Calculated properties

DFT-PBE predicts that BeGeAsP in Pm has a DOS near E<sub>F</sub> (about ±0.4 eV) of 0.065 states/eV per atom.
DFT-PBEsol gives the neutral point defect V<sub>Ta</sub> (site 2 of 5) in C<sub>3</sub>NbTa<sub>5</sub> in P1, #1 (36-atom cell) a DOS near E<sub>F</sub> (about ±0.4 eV) of 0.434 states/eV per atom.